formula & system & theory & remark & result \\
\hline
amorphous SiO2 with 4.1 OH per nm² & reaction [C2H3O2]* + Hf(MeCp)2Me2 → Me* + [C2H3O2]Hf(MeCp)2Me (Hf(MeCp)2Me2 = dimethylbis(methylcyclopentadienyl)hafnium) at a full inhibitor layer of acetic acid (bound by AcOH + OH* → C2H3O2* + H2O; 3.4 per nm²), less one molecule per cell,, 1.45 nm² cell, gas at 10 Pa & transition-state theory on HSE06-D3(BJ)//r2SCAN+rVV10 & not checked against measurements; from a constrained structure, not a true saddle; one patch of a glass that a learned potential made; the slab has a lower form; with estimated vibrations & log10(net TOF / s⁻¹) at 150 °C, without competing reactions -10.1; log10(net TOF / s⁻¹) at 250 °C, without competing reactions -8.8; log10(net TOF / s⁻¹) at 350 °C, without competing reactions -7.9 \\
m-ZrO2(-111) hydroxylated with 4.5 bridging OH nm⁻² & reaction O-H* + MoCl5 → O-MoCl4* + HCl at a full inhibitor layer of acetylacetone (enol) (bound by Hacac + OH* → C5H7O2* + H2O; 3.0 per nm²), less one molecule per cell,, A = 1.33 nm², P = 10 Pa & transition-state theory on rev-vdW-DF2//r2SCAN+rVV10 & not checked against measurements; from a constrained structure, not a true saddle; the reference layer relaxed to a lower form; the top may be a constrained point on the way into the layer; with estimated vibrations & log10(net TOF / s⁻¹) at 250 °C, without competing reactions -1.8; log10(net TOF / s⁻¹) at 400 °C, without competing reactions -1.8; log10(net TOF / s⁻¹) at 550 °C, without competing reactions -1.7 \\
a-Si3N4 slab terminated by NH2 (4.3 nm⁻²) and NH (4.3 nm⁻²) & reaction N-H* + Ru(tmm)(CO)3 → N-Ru(CO)3(tmm·H)* (Ru(tmm)(CO)3 = tricarbonyl(trimethylenemethane)ruthenium) at a full inhibitor layer of HCOOH (bound by HCOOH + NH2* → CHO2* + NH3; 4.3 per nm²), A = 1.16 nm², P = 10 Pa & transition-state theory on optB88-vdW//r2SCAN+rVV10 & not checked against measurements; from a constrained structure, not a true saddle; its edge-sharing tetrahedra may be unusually reactive; one patch of a glass that a learned potential made; the product can fall back, so it assumes a further step that takes 1 s; the slab has a lower form; the true top may be higher; with estimated vibrations & log10(net TOF / s⁻¹) at 150 °C, without competing reactions -9.4; log10(net TOF / s⁻¹) at 250 °C, without competing reactions -10.1; log10(net TOF / s⁻¹) at 350 °C, without competing reactions -10.7 \\
clean W(110) surface & reaction HfCp2Me2 → C12H15Hf* + H* (by C-H scission; HfCp2Me2 = bis(cyclopentadienyl)dimethylhafnium), A = 1.13 nm², P = 10 Pa & transition-state theory on r2SCAN+rVV10 & this method missed its lab check on sticking probabilities; a higher saddle may lie on the way; a lower path may exist; other bonds change too; the adsorbed molecule has a nearly broken bond; with estimated vibrations & log10(net TOF / s⁻¹) at 150 °C, without competing reactions -18.3; log10(net TOF / s⁻¹) at 250 °C, without competing reactions -12.2; log10(net TOF / s⁻¹) at 350 °C, without competing reactions -8.1; log10(net TOF / s⁻¹) at 450 °C, without competing reactions -5.1 \\
a-Al2O3 slab with 7.2 surface OH per nm² & reaction Hf(MeCp)2Me2 → Hf(MeCp)2Me* + Me* (Hf(MeCp)2Me2 = dimethylbis(methylcyclopentadienyl)hafnium), A = 2.22 nm², P = 10 Pa & transition-state theory on optB88-vdW//r2SCAN+rVV10 & r2SCAN+rVV10 missed its lab check on sticking probabilities; a lower path may exist; includes a surface proton's move; one patch of a glass that a learned potential made; the product can fall back, so it assumes a further step that takes 1 s; the slab has a lower form; with estimated vibrations & log10(net TOF / s⁻¹) at 150 °C, without competing reactions -10.4; log10(net TOF / s⁻¹) at 250 °C, without competing reactions -11.4; log10(net TOF / s⁻¹) at 350 °C, without competing reactions -12.2; log10(net TOF / s⁻¹) at 450 °C, without competing reactions -12.7 \\
a-HfO2 slab with 6.7 surface OH per nm² & reaction O-H* + HfCp2Cl2 → O-Hf(C5H5)Cl2* + CpH (HfCp2Cl2 = dichlorobis(cyclopentadienyl)hafnium) at a full inhibitor layer of aniline (bound by aniline + OH* → C6H6N* + H2O; 4.2 per nm²), less one molecule per cell,, A = 1.19 nm², P = 10 Pa & transition-state theory on r2SCAN+rVV10 & not checked against measurements; from a constrained structure, not a true saddle; one patch of a glass that a learned potential made; other bonds change too; with estimated vibrations & log10(net TOF / s⁻¹) at 150 °C, without competing reactions -21.4; log10(net TOF / s⁻¹) at 250 °C, without competing reactions -17.7; log10(net TOF / s⁻¹) at 350 °C, without competing reactions -15.2 \\
clean Ru(0001) surface & reaction RuO4 → RuO4* (between the inhibitors) at a full inhibitor layer of ethanethiol (bound by EtSH → C2H5S* + ½ H2; 6.3 per nm²), A = 1.57 nm², P = 10 Pa & transition-state theory on optB88-vdW//r2SCAN+rVV10 & not checked against measurements; each molecule is taken to wait as the bound ion; from a constrained structure, not a true saddle; the adsorbed precursor is ionized, so this holds only at about one per cell; the inhibitors move aside, over an unknown barrier; the top may be a constrained point on the way into the layer; with estimated vibrations & log10(net TOF / s⁻¹) at 150 °C, without competing reactions 2.2; log10(net TOF / s⁻¹) at 250 °C, without competing reactions 2.9; log10(net TOF / s⁻¹) at 350 °C, without competing reactions 2.5 \\
clean Mo(110) surface & reaction MoOF4 → MoF4* + O* at a full inhibitor layer of acetylacetone (enol) (bound by Hacac → C5H7O2* + ½ H2; 3.3 per nm²), A = 1.54 nm², P = 10 Pa & transition-state theory on rev-vdW-DF2//r2SCAN+rVV10 & not checked against measurements; each molecule is taken to wait as the bound ion; from a constrained structure, not a true saddle; the adsorbed precursor is ionized, so this holds only at about one per cell; the product can fall back, so it assumes a further step that takes 1 s; with estimated vibrations & log10(net TOF / s⁻¹) at 250 °C, without competing reactions -17.6; log10(net TOF / s⁻¹) at 400 °C, without competing reactions -16.7; log10(net TOF / s⁻¹) at 550 °C, without competing reactions -16.0 \\
a-Ta2O5 slab with 4.7 surface OH per nm² & reaction O-H* + Ru(acac)2(CO)2 → O-Ru(acac)(CO)2* + Hacac (Ru(acac)2(CO)2 = bis(acetylacetonato)dicarbonylruthenium), A = 1.27 nm², P = 10 Pa & transition-state theory on HSE06-D3(BJ)//r2SCAN+rVV10 & r2SCAN+rVV10 missed its lab check on sticking probabilities; crowded by its periodic images; one patch of a glass that a learned potential made; the saddle may be that of another motion; the slab has a lower form & log10(net TOF / s⁻¹) at 150 °C, without competing reactions -1.7; log10(net TOF / s⁻¹) at 250 °C, without competing reactions 1.0; log10(net TOF / s⁻¹) at 350 °C, without competing reactions 0.6; log10(net TOF / s⁻¹) at 450 °C, without competing reactions 0.0 \\
TiN(111):F (one F in each N site of the next layer to grow) & reaction F* + H2 → H* + HF, A = 0.93 nm², P = 10 Pa & transition-state theory on r2SCAN+rVV10 & this method missed its lab check on barriers & log10(net TOF / s⁻¹) at 150 °C, without competing reactions -18.8; log10(net TOF / s⁻¹) at 250 °C, without competing reactions -14.8; log10(net TOF / s⁻¹) at 350 °C, without competing reactions -12.0; log10(net TOF / s⁻¹) at 450 °C, without competing reactions -10.0 \\
clean Cu(111) surface & reaction HfCp(NMe2)3 → Hf(C5H5)(NMe2)2* + NMe2* (HfCp(NMe2)3 = (cyclopentadienyl)tris(dimethylamido)hafnium) at a full inhibitor layer of benzenethiol (bound by PhSH → C6H5S* + ½ H2; 5.4 per nm²), less one molecule per cell,, A = 1.48 nm², P = 10 Pa & transition-state theory on r2SCAN+rVV10 & not checked against measurements; a surface atom is drawn up, over an unknown barrier; from a constrained structure, not a true saddle; the final products' energy is unknown; the inhibitors move aside, over an unknown barrier; with estimated vibrations & log10(net TOF / s⁻¹) at 150 °C, without competing reactions -44.8; log10(net TOF / s⁻¹) at 250 °C, without competing reactions -37.3; log10(net TOF / s⁻¹) at 350 °C, without competing reactions -32.2 \\